Calculations on PbPtSe (#29) with vdW-DF3-opt2 yield a magnetization M of 0.0 μ_B/atom.